| crystal | symmetry | system | functional | remark | result |
|---|---|---|---|---|---|
| CuAl2 | I4/mcm | free-standing 1.84 nm thick (110) film, 17 atomic layers, both faces Al-terminated and cut 1.35 Å above the next Al layer, with 4.9 O atoms/nm² adsorbed in an ordered layer on the top face | PBEsol on rescaled r2SCAN geometries | this method missed its lab check on elements' work functions | electron work function W, mean of the top and bottom sides 4.34 eV |
| I adatom overlayer on Al/Sc-terminated Al3Sc(111) | - | supercell area of 1.16 nm² | rev-vdW-DF2 | - | φ (coverage 6.0 nm⁻²) 4.71 eV; average net Bader charge on each adsorbate at 6.0 nm^-2 -0.62 e; φ (coverage 6.9 nm⁻²) 4.51 eV; average net Bader charge on each adsorbate at 6.9 nm^-2 -0.63 e; φ (coverage 7.7 nm⁻²) 4.68 eV; average net Bader charge on each adsorbate at 7.7 nm^-2 -0.61 e |
| Cl adlayer on the Si-terminated TaSi2(10-12) surface | - | supercell area of 1.53 nm² | rev-vdW-DF2 | the surface itself rearranges; at best metastable in rev-vdW-DF2 | φ (coverage 9.2 nm⁻²) 5.46 eV; average net Bader charge on each adsorbate at 9.2 nm^-2 -0.67 e |
| niobium arsenide | I41md, #109 | free-standing (001) nanofilm (thickness 1.18 nm), non-symmetric slab, 8 layers of atoms, niobium-terminated upper face decorated with ordered chlorine adatoms at an areal density of 8.3 nm⁻² | RPBE on rescaled r2SCAN geometries | this method missed its lab check on elements' work functions | electron work function W, mean of the top and bottom sides 5.11 eV |
| initially clean Ru(0001) after adsorption of 15.9 Cl atoms per nm² | - | 0.76 nm² supercell | rev-vdW-DF2//r2SCAN+rVV10 | a rebuilt layer, which a real surface needn't reach; r2SCAN+rVV10 missed its lab check on level shifts | vacuum level relative to the Fermi level 6.68 eV; work function change upon surface modification 1.45 eV |
| CoSi(100) slab with Co/Si termination and a NH adsorbate layer | - | supercell area of 1.17 nm² | rev-vdW-DF2 | - | φ (coverage 0.9 nm⁻²) 4.52 eV; average net Bader charge on each adsorbate at 0.9 nm^-2 -1.36 e; φ (coverage 3.4 nm⁻²) 3.87 eV; average net Bader charge on each adsorbate at 3.4 nm^-2 -1.31 e; φ (coverage 5.1 nm⁻²) 3.50 eV; average net Bader charge on each adsorbate at 5.1 nm^-2 -1.29 e |
| HfN(100) slab with Hf/N termination and a CH3 adsorbate layer | - | supercell area of 1.03 nm² | rev-vdW-DF2 | the surface itself rearranges; a forced packing, past saturation; the program warned about an electronic state | φ (coverage 12.7 nm⁻²) 4.40 eV; average net Bader charge on each adsorbate at 12.7 nm^-2 -0.46 e |
| adlayer of Cp on Si-terminated PtSi(011) (axes b < a < c) | - | supercell area of 1.58 nm² | rev-vdW-DF2 | - | φ (coverage 5.1 nm⁻²) 4.23 eV; average net Bader charge on each adsorbate at 5.1 nm^-2 -0.61 e |
| nickel monosilicide | Pnma, #62 | suspended 0.42 nm diameter [100]-oriented nanowire, modeled as a periodic Ni3Si3 cell of 6 atoms | RPBE on rescaled r2SCAN geometries | this method missed its lab check on elements' work functions; partly reconstructed from the ideal cut; counted from a Fermi level inside its gap | workfunction ϕ 4.44 eV |
| titanium disilicide | Fddd, #70 | free-standing (001) nanofilm (thickness 0.64 nm), cell axes a, b, c in order of increasing length, atomic layers: 3, adsorbate: ordered atomic Cl on the top side, areal density: 5.1 atoms/nm² | r2SCAN | this method missed its lab check on elements' work functions | electron work function W, mean of the top and bottom sides 4.78 eV |
| an adlayer of N(CH3)2 on Si-terminated ZrSi2(021) (axes c < a < b) | - | 0.92 nm² cell | rev-vdW-DF2 | the surface itself rearranges; a forced packing, past saturation | φ (coverage 6.6 nm⁻²) 2.96 eV; average net Bader charge on each adsorbate at 6.6 nm^-2 -0.79 e |
| Os | P63/mmc | free-standing 1.65 nm diameter [10-10] nanowire, 72 atoms per repeat | RPBE on rescaled r2SCAN geometries | this method missed its lab check on elements' work functions | workfunction ϕ 4.75 eV |